Calculated properties

compound; case; theory; remark; E_vac − E_VBM averaged over both surfaces [eV]; mean electron affinity of the two faces [eV]; calculated energy gap (counting any surface states) [eV]
m-HfO2 (-111) slab in vacuum (P21/c, 5 cation layers); biaxially strained by +1.5%, no adsorbates; one-shot HSE06 on r2SCAN+rVV10 orbitals and geometries; "not checked against measurements; the k-mesh can miss a band edge"; 7.53; 2.05; 5.5